Calculated properties

compound; space group; system; theory; remark; result
(10-10)-oriented trigonal CoBiSeO₆ surface; P-31c; top layer Co (out of CoSe), then half a plane of O, half a plane of O, Se (out of CoSe) and Bi₂O₄, from the bulk band edges; hybrid DFT (HSE06); -; E_vac − E_VBM 7.09 eV
RbGd2CuS4; Cmcm; (130) surface, ending in half a plane of Cu over Rb; DFT (r2SCAN); -; sphere-integrated magnetic moment of the topmost gadolinium atoms 6.95 μ_B
Mg4Nb2O9; P-3c1; -; DFT (r2SCAN); -; "shortest Nb–O bond length 1.90 Å; shortest Mg–O bond length 2.02 Å"
SrHfₓSn₁₋ₓO₃ (x = 0.75); I4/mcm; chemically disordered alloy; DFT (r2SCAN); The cell didn't keep the structure that is given, since the atoms of one kind of site moved 0.32 Å together, so its values are those of a distorted form; volume per atom 13.6 Å³ per atom